Crystal & Space group & System & Theory & Result \\
\hline
(100)-oriented CoGa₃ surface & P4₂/mnm, no. 136 & slab thickness = 9.4 Å & PET-OMat-S (machine-learned potential) & surface energy 1.40 J/m2 \\
Ge2N2O & Cmc21 & (010) surface, 5.8 Å film & WC & ionization energy 6.38 eV \\